First-principles data

crystal; symmetry; functional; result
Bi2AgSbO6; R3, no. 146; r2SCAN+rVV10; "density 8.62 g/cm^3; formation energy ΔEcp relative to the most competing phases 72 meV atom⁻¹; energy of cohesion 4.07 eV per atom"
C14H6N6Se; P-1; rev-vdW-DF2; "density 1.95 g/cm^3; formation energy ΔEcp relative to the most competing phases 270 meV atom⁻¹"
HfSr2GeO6; I4122, no. 98; DFT-r2SCAN; "density 7.00 g/cm^3; formation energy ΔEcp relative to the most competing phases 37 meV atom⁻¹; energy of cohesion 6.13 eV per atom"
RuHfZnO6; P321, no. 150; DFT-r2SCAN; "density 7.35 g/cm^3; formation energy ΔEcp relative to the most competing phases 111 meV atom⁻¹; energy of cohesion 5.40 eV per atom; DOS at EF 0.26 per eV per atom"
CuMnOSe; P21/c; r2SCAN+rVV10; "density 5.68 g/cm^3; formation energy ΔEcp relative to the most competing phases 126 meV atom⁻¹; energy of cohesion 4.29 eV per atom; DOS at EF 0.40 per eV per atom"
Cr2SiOSe4; P-1; r2SCAN+rVV10; "density 4.68 g/cm^3; formation energy ΔEcp relative to the most competing phases 88 meV atom⁻¹; energy of cohesion 4.35 eV per atom; DOS at EF 0.21 per eV per atom"
MnThSiH; P4/nmm, no. 129; DFT-r2SCAN; "density 8.26 g/cm^3; formation energy ΔEcp relative to the most competing phases -19 meV atom⁻¹; energy of cohesion 4.67 eV per atom; DOS at EF 0.27 per eV per atom"
AuTh5SiAs3; Imm2, no. 44; r2SCAN+rVV10; "density 9.80 g/cm^3; formation energy ΔEcp relative to the most competing phases 28 meV atom⁻¹; energy of cohesion 6.18 eV per atom; DOS at EF 0.56 per eV per atom"
TiGa2S5; P-3m1, no. 164; r2SCAN+rVV10; "density 3.76 g/cm^3; formation energy ΔEcp relative to the most competing phases 98 meV atom⁻¹; energy of cohesion 4.28 eV per atom"
CuFe2Ge; P-3m1, no. 164; DFT-r2SCAN; "density 8.14 g/cm^3; formation energy ΔEcp relative to the most competing phases 21 meV atom⁻¹; energy of cohesion 4.31 eV per atom; DOS at EF 0.38 per eV per atom"
ZnRb5GeBr3; Cmcm, no. 63; DFT-r2SCAN; "density 3.34 g/cm^3; formation energy ΔEcp relative to the most competing phases 66 meV atom⁻¹; energy of cohesion 2.51 eV per atom"
HgMg2O3; P-3m1, no. 164; r2SCAN+rVV10; "density 6.96 g/cm^3; formation energy ΔEcp relative to the most competing phases 197 meV atom⁻¹; energy of cohesion 4.12 eV per atom"